First-principles data

At the the study of doping limits (r²SCAN+rVV10, against HSE06's band edges) level, chalcopyrite MgGeP2 shows an n-type Fermi-level pinning position below the conduction band edge of 0.15 eV, a VBM-referenced Fermi energy at the hole-doping limit of 0.38 eV and a higher of the two doping limits, each measured into the gap from its band edge of 0.38 eV.
According to the study of doping limits (r²SCAN+rVV10, against HSE06's band edges), rhombohedral Te4O9 (#148) has an n-type Fermi-level pinning position below the conduction band edge of 0.56 eV and a VBM-referenced Fermi energy at the hole-doping limit of 1.01 eV.
At the the study of doping limits (r²SCAN, against HSE06's band edges) level, triclinic TiSn4O10 (#2) shows an n-type Fermi-level pinning position below the conduction band edge of -0.74 eV, a VBM-referenced Fermi energy at the hole-doping limit of 1.04 eV and a min(n-type doping limit below CBM, p-type doping limit above VBM) of -0.74 eV.
According to the study of doping limits (r²SCAN, against HSE06's band edges), stannite Cu2ZnGeS4 has an n-type Fermi-level pinning position below the conduction band edge of 0.80 eV, a VBM-referenced Fermi energy at the hole-doping limit of 0.21 eV and a higher of the two doping limits, each measured into the gap from its band edge of 0.80 eV.
At the the study of doping limits (r²SCAN, against HSE06's band edges) level, rhombohedral Ba2Hf7O16 (#148) shows an n-type Fermi-level pinning position below the conduction band edge of 0.73 eV and a VBM-referenced Fermi energy at the hole-doping limit of 1.82 eV.
At the the study of doping limits (r²SCAN, against HSE06's band edges) level, orthorhombic CsTmCdTe3 (#63) shows an n-type Fermi-level pinning position below the conduction band edge of 0.50 eV and a VBM-referenced Fermi energy at the hole-doping limit of -0.31 eV.
According to the study of doping limits (r²SCAN, against HSE06's band edges), monoclinic NaGeTaO5 (#15) has an n-type Fermi-level pinning position below the conduction band edge of 0.87 eV and a VBM-referenced Fermi energy at the hole-doping limit of 1.75 eV.
At the the study of doping limits (r²SCAN+rVV10, against HSE06's band edges) level, monoclinic BiSb3Te3S3 (#8) shows an n-type Fermi-level pinning position below the conduction band edge of 0.192 eV and a VBM-referenced Fermi energy at the hole-doping limit of -0.21 eV.
At the the study of doping limits (r²SCAN, against HSE06's band edges) level, triclinic Ca4TiN4 (#2) shows an n-type Fermi-level pinning position below the conduction band edge of -0.75 eV.
According to the study of doping limits (r²SCAN, against HSE06's band edges), double perovskite Ba2LuSbO6 has an n-type Fermi-level pinning position below the conduction band edge of 1.409 eV and a VBM-referenced Fermi energy at the hole-doping limit of 0.74 eV.
At the the study of doping limits (r²SCAN+rVV10, against HSE06's band edges) level, Cu2CdSiTe2S2 (Fmm2) shows an n-type Fermi-level pinning position below the conduction band edge of 0.66 eV, a VBM-referenced Fermi energy at the hole-doping limit of -0.22 eV and a min(n-type doping limit below CBM, p-type doping limit above VBM) of -0.22 eV.
At the the study of doping limits (r²SCAN, against HSE06's band edges) level, CuGe12Si16As3 (P1) shows an n-type Fermi-level pinning position below the conduction band edge of 0.85 eV and a VBM-referenced Fermi energy at the hole-doping limit of 0.36 eV.
According to the study of doping limits (r²SCAN, against HSE06's band edges), monoclinic MgZn2Se3 (#9) has an n-type Fermi-level pinning position below the conduction band edge of -0.11 eV and a VBM-referenced Fermi energy at the hole-doping limit of -0.15 eV.
At the the study of doping limits (r²SCAN+rVV10, against HSE06's band edges) level, monoclinic In2HfS3 (#11) shows an n-type Fermi-level pinning position below the conduction band edge of -0.26 eV and a VBM-referenced Fermi energy at the hole-doping limit of -0.21 eV.
At the the study of doping limits (r²SCAN+rVV10, against HSE06's band edges) level, trigonal Bi4Sb2Se3 (#164) shows an n-type Fermi-level pinning position below the conduction band edge of 0.32 eV and a VBM-referenced Fermi energy at the hole-doping limit of 0.64 eV.
At the the study of doping limits (r²SCAN+rVV10, against HSE06's band edges) level, orthorhombic Tb2TeSe2 (#71) shows an n-type Fermi-level pinning position below the conduction band edge of -0.61 eV and a VBM-referenced Fermi energy at the hole-doping limit of 0.61 eV.
At the the study of doping limits (r²SCAN, against HSE06's band edges) level, orthorhombic Cu2SiTe2S (#36) shows an n-type Fermi-level pinning position below the conduction band edge of 0.76 eV and a VBM-referenced Fermi energy at the hole-doping limit of -0.51 eV.
At the the study of doping limits (r²SCAN+rVV10, against HSE06's band edges) level, tetragonal ordered InSb0.5P0.5 (#122) shows an n-type Fermi-level pinning position below the conduction band edge of -0.78 eV and a VBM-referenced Fermi energy at the hole-doping limit of -0.62 eV.
According to the study of doping limits (r²SCAN, against HSE06's band edges), alpha-TeO2 has an n-type Fermi-level pinning position below the conduction band edge of 1.08 eV.
According to the study of doping limits (r²SCAN, against HSE06's band edges), hexagonal LuGaO3 (#185) has an n-type Fermi-level pinning position below the conduction band edge of -0.33 eV and a VBM-referenced Fermi energy at the hole-doping limit of 1.34 eV.
At the the study of doping limits (r²SCAN, against HSE06's band edges) level, rhombohedral ZnAlAsS (#160) shows an n-type Fermi-level pinning position below the conduction band edge of 0.57 eV and a VBM-referenced Fermi energy at the hole-doping limit of 0.31 eV.
At the the study of doping limits (r²SCAN+rVV10, against HSE06's band edges) level, Cd4BeS5 (I-4) shows an n-type Fermi-level pinning position below the conduction band edge of -0.40 eV and a VBM-referenced Fermi energy at the hole-doping limit of -0.03 eV.
According to the study of doping limits (r²SCAN, against HSE06's band edges), orthorhombic ordered Mg0.75Zn0.25Se (#31) has an n-type Fermi-level pinning position below the conduction band edge of -0.03 eV.
At the the study of doping limits (r²SCAN, against HSE06's band edges) level, monoclinic GaAl2P3 (#9) shows an n-type Fermi-level pinning position below the conduction band edge of -0.58 eV, a VBM-referenced Fermi energy at the hole-doping limit of -0.19 eV and a higher of the two doping limits, each measured into the gap from its band edge of -0.19 eV.
According to the study of doping limits (r²SCAN, against HSE06's band edges), monoclinic Tm2Si9B36C (#8) has an n-type Fermi-level pinning position below the conduction band edge of 0.25 eV and a VBM-referenced Fermi energy at the hole-doping limit of 0.17 eV.
According to the study of doping limits (r²SCAN+rVV10, against HSE06's band edges), vacancy-ordered double perovskite Rb2ZrCl6 has an n-type Fermi-level pinning position below the conduction band edge of -0.459 eV.
At the the study of doping limits (r²SCAN, against HSE06's band edges) level, tetragonal MgIn2GeN4 (#121) shows an n-type Fermi-level pinning position below the conduction band edge of -1.16 eV and a VBM-referenced Fermi energy at the hole-doping limit of 1.32 eV.
According to the study of doping limits (r²SCAN, against HSE06's band edges), orthorhombic KGe2N3 (#36) has an n-type Fermi-level pinning position below the conduction band edge of 0.15 eV, a VBM-referenced Fermi energy at the hole-doping limit of 0.72 eV and a min(n-type doping limit below CBM, p-type doping limit above VBM) of 0.15 eV.
At the the study of doping limits (r²SCAN, against HSE06's band edges) level, xenotime-type ScPO4 shows an n-type Fermi-level pinning position below the conduction band edge of 1.04 eV, a VBM-referenced Fermi energy at the hole-doping limit of 0.82 eV and a min(n-type doping limit below CBM, p-type doping limit above VBM) of 0.82 eV.
According to the study of doping limits (r²SCAN+rVV10, against HSE06's band edges), SnIBr (Pnma) has an n-type Fermi-level pinning position below the conduction band edge of 1.14 eV and a VBM-referenced Fermi energy at the hole-doping limit of 0.34 eV.
At the the study of doping limits (r²SCAN, against HSE06's band edges) level, hexagonal NaGeN (#186) shows an n-type Fermi-level pinning position below the conduction band edge of 0.26 eV and a VBM-referenced Fermi energy at the hole-doping limit of -0.26 eV.
According to the study of doping limits (r²SCAN, against HSE06's band edges), tetragonal Zn3BeO4 (#121) has an n-type Fermi-level pinning position below the conduction band edge of -1.01 eV and a VBM-referenced Fermi energy at the hole-doping limit of 0.48 eV.